First-principles data

According to r2SCAN meta-GGA, B at the Σ7 (321) symmetric tilt boundary with a [1̄11] tilt axis in fcc iridium (interstitial, 3.62 solute atoms per nm²) has a d_min(B-Ir) of 2.19 angstrom, a QTAIM (Bader) atomic charge of the B solute of 0.27 e and a normal expansion relative to the clean grain boundary of 0.11 angstrom.